CuMnV2S7 (C2, #5) / DFT-PBEsol / net magnetization 0.4 Bohr magnetons per atom
Ag2Cu3 (R-3m, #166), under +1.12% shear between [1-100] and [0001] / EAM (force field) / energy relative to the unstrained structure 0.176 meV per atom / shear stress 0.347 GPa